Simulation summary

Within r²SCAN+D3(BJ), SnKFBr2 (space group P21/m, no. 11) is found to have a volume of 27.1 Å³ per atom.